PtHfSe₂Te₂ [Cm, #8] was studied in vdW-DF2, where its volume per atom equals 30.0 Å^3/atom.

Within HSE, InAlBi2 [R3m] is found to have a volume per atom of 35.2 Å^3/atom.